Simulation summary

compound	space group	system	method	remark	result
InGa5AlSb7	Cm	Se at the Sb position (Se_Sb) (site 4 of 7), 1/21 substitution	r²SCAN+SOC	doubtful: it includes the strain energy of another functional's geometry	substitutional energy 0.05 eV
Fr2SnI4	-	(100) film, about 9 Å thick (on the ordered crystal's own axes), with Cl for the outermost I	HSE	-	theoretical band gap 1.92 eV
Cr4GeSe8	F-43m	-	v2-sregTM	-	density of states N(E) averaged over approximately E_F ± 0.4 eV 0.299 states/eV per atom; electron spin polarization in an energy window around E_F 66.81 %; maximum atom-resolved spin moment 2.871 μ_B
Nb3Al2C	P4132	F substituting for C, 1 in 4	r²SCAN	-	a-axis length 7.108 Å; doped-site bond distance d_avg, averaged over the 6 nearest neighbours 2.312 Å; change in cell volume per atom 0.563 %
SnGe2N4	Fd-3m	-	HSE	-	theoretical largest E_g near the Fermi energy 2.773 eV; theoretical HOMO-LUMO energy gap ΔE_HL 2.773 eV
LaCoRhPt3	Imma	-	HSE12s	not the ground state	theoretical band gap 0.00 eV
ordered Hf0.25Zr0.75IrSb	P-42m	-	PET-OMat-S (machine-learned potential)	-	G_Hill 63.23 GPa; Hill-averaged Young's modulus 164.5 GPa; stiffness matrix element C11 228.1 GPa; stiffness matrix element C12 92.56 GPa; stiffness matrix element C13 93.31 GPa; stiffness matrix element C33 222.0 GPa
Ga5AlAs4Sb2	P3m1	Bi at the Sb position (Bi_Sb) (next to 4 Ga), 1/8 substitution	r²SCAN	-	substitutional energy 0.64 eV
CuIn2AsTe2(100) surface	I-4m2	film thickness 8.7 Å	HSE12	-	E_vac − E_VBM 4.98 eV
Cu2In(001) surface	Cmcm	film thickness 6.4 Å	BEEF-vdW	doubtful: it includes the strain energy of another functional's geometry	surface formation energy 0.72 J/m^2
Ga5N4As	R3m	P at the N position (P_N) (site 2 of 4), 1/16 substitution	HSE	-	density of states N(E) averaged over approximately E_F ± 0.4 eV 0.056 states/eV per atom
TiV2Mo	F-43m	-	r²SCAN	-	a-axis length 6.153 Å; crystallographic density D_x 7.007 g/cm^3; mean nearest-neighbour distance 2.664 Å; shortest nearest-neighbor distance 2.664 Å
BaPb3(0001) surface	R-3m	film thickness 22.9 Å	PET-OMAD-S (machine-learned potential)	-	surface formation energy 0.31 J/m^2
MgGa2GeO6(010) surface	C2/c	film thickness 10.4 Å	HSE	-	E_vac − E_VBM 8.66 eV
NbVNi12In2	I4/mmm	-	MACE-MPA-0 (machine-learned potential)	-	G_Hill 85.65 GPa; Hill-averaged Young's modulus 220.9 GPa; highest Gamma-point phonon wavenumber of the calculated cell 261.1 cm-1; ΔH_mix relative to VNi6In (P4/mmm) and NbNi6In (P4/mmm) 6.739 meV per atom; Poisson's ratio (Voigt–Reuss–Hill average) 0.289; aggregate compressional wave velocity V_P 5.664 km/s
ErSnGe(001) surface	Cmcm	film thickness 4.0 Å	r²SCAN	-	density of states N(E) averaged over approximately E_F ± 0.2 eV 0.896 states/eV per atom; electron spin polarization in an energy window around E_F -77.57 %; maximum atom-resolved spin moment 2.666 μ_B
Li2PtAl(110) surface	F-43m	film thickness 12.7 Å	HSE12s	doubtful: it includes the strain energy of another functional's geometry	surface formation energy 1.10 J/m^2
Ag5InF8	I-4	neutral O interstitial, 28-atom cell, from the pure elements	r²SCAN	-	formation energy 1.89 eV
BaPd8P2	C2/m	-	r²SCAN	-	enthalpy of formation -0.59 eV per atom
ordered ZnS0.125Se0.875	P3m1	neutral Zn-site vacancy (V_Zn) (site 8 of 8), calculated in a cell of 48 atoms	r²SCAN	-	avg. 1NN radial relaxation around the defect (+ outward, − inward) 0.041 Å; max. displacement of host atoms 0.143 Å
ScZr2Fe	Pnma	(100) surface, 9.4 Å film	r²SCAN	-	theoretical band gap 0.00 eV
TiAu2Al(110) surface	Fm-3m	film thickness 11.3 Å	DFT-LDA	doubtful: it includes the strain energy of another functional's geometry	surface formation energy 1.56 J/m^2
Rh3Pt7(100) surface	C2/m	film thickness 13.7 Å	r²SCAN	-	workfunction 4.86 eV
CoPdNi5	R3m	(11-20) surface, 3.8 Å film	EAM (force field)	-	surface formation energy 1.98 J/m^2